When InBN₂ [P-4m2, tetragonal] (P = 1.5 GPa) is calculated with GW (G0W0@PBEsol), the calculated Eg^dir is 1.601 eV.

When NiRhPt₄Al₆ [I4/mmm, tetragonal] is calculated with BEEF-vdW, the DOS near EF (about ±0.4 eV) is 0.404 states/eV per atom.

When B2 AlCo [Pm-3m] is calculated with r2SCAN+SOC (remark: doubtful), the DOS near EF (about ±0.4 eV) is 0.457 states/eV per atom.

We ran HSE06 on CaScSe2 [R-3m] (on the lattice of CaYSe2) and found that its calculated E_gap is 0.00 eV.